Calculated properties

[DFT (PBEsol)] orthorhombic Al5Pd2Ba (Immm): density of states within about 0.2 eV of the Fermi energy = 0.334 states/eV per atom
[r2SCAN meta-GGA] Y2PtCu4Ga3 (P-4m2): density of states within about 0.4 eV of the Fermi energy = 0.486 states/eV per atom
[HSE12] orthorhombic Ag3Au4La2 (Fmmm), (001) surface, 14.5 Å thick film (remark: doubtful): density of states within about 0.2 eV of the Fermi energy = 0.349 states/eV per atom
[HSE06 hybrid DFT] trigonal Sn2Pb4S3Te3 (P3m1): calculated largest gap near E_F = 0.490 eV, calculated HOMO-LUMO gap = 0.490 eV
[r2SCAN meta-GGA] cubic AgLaMg2 (F-43m), Mg-site Zn (ZnMg) (next to 4 Ag and 4 Mg), on 1 of 16 sublattice sites: lattice parameter a = 7.293 Å, mean dopant-site bond length (CN = 8) = 3.117 Å, relative change in volume per atom = -1.202 %
[PET-MAD-S 1.6 (machine-learned potential)] monoclinic MoW2TaSi8 (C2/m), neutral C interstitial (C_i), 36-site supercell, all Δμ = 0 relative to the elemental phases: formation enthalpy = 3.37 eV
[SCAN] monoclinic ZrMgK2Se4 (P2/m): calculated energy gap = 1.19 eV
[r2SCAN meta-GGA] MnFe7Pt3Ni3 (P4mm) (remark: doubtful: the cell is unstable against strain in DFT): C44 = 108.7 GPa, ν_VRH = 0.311
[DFT (PBEsol)] trigonal Mo2NbSiC4 (P3m1), C-site As (AsC) (next to 3 Nb and 1 Si), on 1 of 16 sublattice sites: density of states within about 0.4 eV of the Fermi energy = 0.487 states/eV per atom
[OFR2] Mg2Y3Au2AgIn (Cm), Pt substituting for Au, 1 in 6: density of states within about 0.4 eV of the Fermi energy = 0.664 states/eV per atom
[PET-OMAD-S (machine-learned potential)] monoclinic Al2In4P2Sb3As (Pm): G_VRH = 23.86 GPa, VRH-averaged elastic modulus E = 62.17 GPa, largest normal-mode wavenumber at the simulation cell's Brillouin-zone center = 395.3 cm^-1, ΔH_mix relative to In2AlPAs2 (Pm) and In2AlPSb2 (Pm) = 2.520 meV per atom, ν_VRH = 0.303, calculated Vickers hardness (empirical relation) = 3.603 GPa
[HSE06 hybrid DFT] Ir4Ni5 (I4/mmm), (110) surface, 5.5 Å film: calculated energy gap = 0.00 eV
[HSE06 hybrid DFT] SrPb3S4 (Cmmm), Cl substituting for S (next to 5 Pb and 1 Sr), 1 in 16 (remark: doubtful: it includes the strain energy of another functional's geometry): energy of substitution = 0.16 eV
[rVV10] trigonal SnTiHf2S8 (P3m1), neutral S monovacancy (VS) (site 4 of 8), 36-site supercell, all Δμ = 0 relative to the elemental phases: formation enthalpy = 1.68 eV
[r2SCAN+SOC] monoclinic Zr2HfSe3Te3 (Cm) (remark: doubtful: it includes the strain energy of another functional's geometry): formation energy per atom = -1.29 eV/atom
[BLYP] orthorhombic Al3Ni5 (Pbam): density of states within about 0.4 eV of the Fermi energy = 0.442 states/eV per atom
[HSE06 hybrid DFT] hexagonal Sn2GeSi (P63mc), neutral Si-on-Sn antisite (SiSn) (next to 1 Si and 3 Sn), 32-site supercell, all Δμ = 0 relative to the elemental phases (remark: doubtful: it includes the strain energy of another functional's geometry): formation enthalpy = -0.14 eV
[r2SCAN-L] PtNiSb4 (P2/m): density of states within about 0.2 eV of the Fermi energy = 0.355 states/eV per atom
[HSE06 hybrid DFT] Co2FeSi (Fm-3m), Pt substituting for Fe, 25% Pt: density of states within about 0.4 eV of the Fermi energy = 0.132 states/eV per atom, spin polarization near E_F = 81.74 %, net spin magnetization integrated over the cell = 22 μ_B, largest single-site spin moment (m_max) = 3.334 μ_B
[r2SCAN+SOC] hexagonal GaPtZr (P63/mmc): density of states within about 0.4 eV of the Fermi energy = 0.569 states/eV per atom
[r2SCAN meta-GGA] tetragonal AlRh2Mg (P4/mmm), Mg-site In (InMg), on 1 of 8 sublattice sites: energy of substitution = -0.21 eV
[DFT (PBEsol)] monoclinic Sc4CNSe2 (P2/m), Sc-site vanadium (next to 2 C and 1 N), on 1 of 16 sublattice sites: energy of substitution = 1.91 eV
[DFT (PBEsol)] orthorhombic V2O5 (Pmmn), vanadium-site Zn (Zn_V), on 1 of 8 sublattice sites (remark: doubtful: the moment doesn't fit the electron count, so bands are partly filled on this k-mesh): net spin magnetization integrated over the cell = 2.354 μ_B, largest single-site spin moment (m_max) = 1.287 μ_B
[DFT (PBEsol)] Sc3RuGa3Ge2 (P31m), Ti substituting for Sc, 1 in 9: energy of substitution = 0.85 eV
[DFT (PBEsol)] orthorhombic SnZnSc (Pnma): bulk modulus K = 79 GPa
[PET-OMat-S (machine-learned potential)] Pd6NiAl2 (Fmmm): formation energy per atom = -0.57 eV/atom
[MS0] trirutile Ta2ZnO6, O-site S (SO) (site 1 of 2), dopant: S, 4.17%: calculated largest gap near E_F = 2.549 eV, calculated HOMO-LUMO gap = 2.549 eV; vs expt.: undoped Ta2ZnO6 (Pbcn): band gap = 4.36 eV
[HSE06 hybrid DFT] ScNiAl2, (001) film, about 13 Å thick, with Ga for the outermost Al: calculated energy gap = 0.00 eV
[r2SCAN meta-GGA] ferroelectric TaLiO3 (R3c), Li-site Pt (PtLi), on 1 of 8 sublattice sites: net spin magnetization integrated over the cell = 1 μ_B, largest single-site spin moment (m_max) = 0.638 μ_B
[r2SCAN meta-GGA] 4H-ZnS (P63mc), Zn-site Ni (NiZn) (site 2 of 2), on 1 of 16 sublattice sites: net spin magnetization integrated over the cell = 2 μ_B, largest single-site spin moment (m_max) = 1.379 μ_B
[DFT (PBEsol)] orthorhombic Au2RbPSe4 (I222), (001) surface, 13.1 Å thick film: calculated minimum direct energy gap = 1.201 eV
[DFT (PBEsol)] tetragonal MoZrN (P4/nmm): lowest zone-centre optic mode frequency (negative when imaginary) = 136.1 cm^-1